DFT results

the aqueous reaction HF + GeH2(OH)(SiH3) → GeH2F(OH) + SiH4, undissociated molecules at 1 mol/L in pure water, no explicit solvent | ωB97M-V/SMD//B3LYP-D4 (remark: checked against only a few measurements; the continuum hydrates HF too weakly) | Gibbs energy of reaction at 25 °C -67.6 kJ/mol | electronic energy of reaction -61.8 kJ/mol
aqueous reaction H2O + H10O7Si5 (SMILES O[Si]1(O)O[SiH2]O[SiH2]O[SiH2]O[SiH2]O1) → Si(OH)3(OSiH2OSiH2OSiH2OSiH2OH), undissociated molecules at 1 mol/L in pure water, no explicit solvent | ωB97M-V/SMD//B3LYP-D4 (remark: checked against only a few measurements) | Gibbs energy of reaction at 25 °C 24.7 kJ/mol | electronic energy of reaction -6.2 kJ/mol
HF + SiF2(CH2SiH3)2 → SiH3(CH3) + SiF3(CH2SiH3) (in water), undissociated molecules at 1 mol/L in pure water, no explicit solvent | DLPNO-CCSD(T)/CBS//B3LYP-D4 plus ωB97M-V/SMD solvation (remark: checked against only a few measurements; the continuum hydrates HF too weakly) | Gibbs energy of reaction at 25 °C -122.4 kJ/mol
SiF(OH)2(CH3) + H2O → CH4 + SiF(OH)3 (in water), undissociated molecules at 1 mol/L in pure water, no explicit solvent | PBE0-D3(BJ)/SMD//B3LYP-D4 (remark: checked against only a few measurements) | Gibbs energy of reaction at 25 °C -88.8 kJ/mol